First-principles data

gaseous Hdmpd⁺, doublet, cation of: 2,4-dimethyl-1,3-pentadiene / ωB97X-D3(BJ) / Hirshfeld charge on the CH2 group: 0.25 e / least positive Hirshfeld charge on one C atom that bears no H: 0.05 e / most positive Hirshfeld charge on one C atom that bears no H: 0.13 e / least positive Hirshfeld charge on one CH3 group: 0.13 e / most positive Hirshfeld charge on one CH3 group: 0.18 e / Hirshfeld charge on the CH group: 0.09 e